Calculated properties

| formula | space group | case | functional | remark | result |
|---|---|---|---|---|---|
| Sc₂HfPd | P4/mmm | - | N12-SX | - | density of states within about 0.2 eV of the Fermi energy 0.706 states/eV per atom; mean Fermi velocity ⟨vF⟩ 4.206 10⁵ m/s |
| tungsten(VI) oxide (WO₃) | P-42₁m | - | DFT (PBEsol) | doubtful | hole eff. mass (directional harmonic avg.) 1.700 m_0 |
| In₂Al₅P₇ | R3m | fixed Ga₂Al₅P₇ cell | hybrid DFT (HSE06) | - | calculated electronic band gap 1.6 eV |
| Rb₂KRuF₆ | Fm-3m | - | DFT (r2SCAN) | - | total magnetic moment per atom 0.1 μB per atom |
| Nb₃MoRu₂ | P4/mmm | uniaxial strain ε = +0.75% along [001] | MS0 | - | atomic volume 16 Å^3/atom |
| Mg₆Si₂NF | Fm-3m | -1.6% (111) biaxial strain | hybrid DFT (HSE06) | - | E_strain 4.197 meV/atom; ⟨σ∥⟩ (tension positive) -2.786 GPa |
| Hg4SrAs2 | R-3m | - | PET-OMAD-S (machine-learned potential) | - | atomic volume 24 Å^3/atom |
| Cd₅Hg₂Te₇ | R3m | +3% (0001) biaxial strain | DFT (PBEsol) | - | E_strain 12.94 meV/atom; ⟨σ∥⟩ (tension positive) 2.037 GPa |
| MnCoSe2 | P-4m2 | - | r²SCAN-L | doubtful | total magnetic moment per atom 0.5 μB per atom |
| LiZn₂GaS₄ | I-42m | -1.6% (100) biaxial strain | WC | - | calculated electronic band gap 2.6 eV |
| B₂AsP | P-4m2 | - | DFT (PBEsol) | - | polycrystalline transverse sound velocity 5.841 km s⁻¹; θD^el 821.2 K |
| Hf₈NiCo₃ | P4/mmm | +1.5% (001) biaxial strain | DFT (r2SCAN) | - | total magnetic moment per atom 0.2 μB per atom |